Simulation summary

When SnSi5Ge6 (Pmm2) (uniaxially strained by +1.5% along [010]) is calculated with PBEsol, the longest distance from Ge to its first shell of neighbours is 2.625 Å and the mean transverse strain is -0.335 %.
We ran PBE on NiPtGe2 (Pmn21) and found that its longest distance from Ge to its first shell of neighbours is 2.636 Å.
When GeSiO4 (C2) (+0.75% biaxial strain in the (001) plane) is calculated with PBEsol, the longest distance from Ge to its first shell of neighbours is 1.773 Å and the strain normal to the (001) plane is -0.218 %.
When Si7C4Ge3 (Imm2) (+1.5% biaxial strain in the (001) plane) is calculated with PBEsol, the longest distance from Ge to its first shell of neighbours is 2.350 Å and the strain normal to the (001) plane is -1.199 %.